Computed values

At the TASK level, interstitial H near the HfO2/Ge(001) interface (3.9 Å into the Ge from interface 1, the upper (001) face of Ge against HfO2, bonded to 1 Ge at charge +1, bonded to 1 Ge at charge -1) (remark: one site in one model; shallow levels aren't counted; includes a wider rearrangement of the stack; its depth differs with its charge) shows a charge state stable for all Fermi levels in the Ge band gap of 1 e.

According to HISS, interstitial H near the Al2O3/Ge(001) interface (0.2 Å into the Ge from interface 1, the upper (001) face of Ge against Al2O3, bonded to 1 O at charge +1, bonded to 1 Ge at charge -1) (remark: one site in one model; shallow levels aren't counted; its depth differs with its charge) has a charge state stable for all Fermi levels in the Ge band gap of 1 e.